First-principles data

DFT-LDA predicts that Rb2HgTe [Fm-3m] has a mean electron mass of 0.30 electron masses. r2SCAN+SOC gives tetragonal Cd4ZnSeTe4 [I-4m2, #119] a mean electron mass of 0.09 electron masses. r²SCAN gives In4AlSb4As [Imm2] (remark: doubtful: the gap is so narrow that the bands may be inverted) a mean electron mass of 0.02 electron masses. TASK gives monoclinic B4N3P [Pm, #6] a mean electron mass of 0.41 electron masses.